Computed values

r²SCAN gives LiAlS2 (lithium aluminum disulfide) (I-42d) an a of 5.569 Å, a c-axis lattice parameter of 10.21 Å, a mass per unit volume of 2.056 g/cm^3 and a ⟨d_NN⟩ of 2.305 Å. r2SCAN+rVV10 gives CoNi2Ga (P4/mmm) (-1% uniaxial strain along [001]) a net spin moment of 0.55 Bohr magnetons per atom. optB88-vdW gives Hg3Sb2AsP3 (Cm) an average volume per atom of 29.3 Å^3/atom. rVV10 predicts that MgCaSbI (R-3m) has a lowest Γ-point phonon frequency excluding acoustic modes (imaginary reported as negative) of 35.72 cm⁻¹. r²SCAN predicts that In2WZr3C2 (P3m1) has an ab-plane electron-phonon resistivity at 300 K of 32.54 uOhm cm, a c-axis ρ_e-ph at 300 K of 138.3 uOhm cm and a conduction-electron mean free path at 300 K of 11.23 nm. Experimentally, Cd0.75Hg0.25Te (alloy, F-43m) has an optical gap of 1.15 eV (film, electrodeposited as x = 0.72, annealed at 300 C with Hg loss, optical absorption). r2SCAN+SOC gives Cd3HgTe4 (R3m) (at 2 GPa) a calculated E_g (direct) of 0.391 eV. DFT-LDA predicts that Ga3AlPBi3 (Amm2) (remark: doubtful: it includes the strain energy of another functional's geometry) has a ΔH_f of 0.02 eV/atom. r²SCAN predicts that chalcopyrite ZGP (I-42d) (shear strain of +2.25% between the [100] and [001] directions) has an energy difference ΔE with respect to the unstrained lattice of 2.238 meV per atom and a shear stress of 1.602 GPa.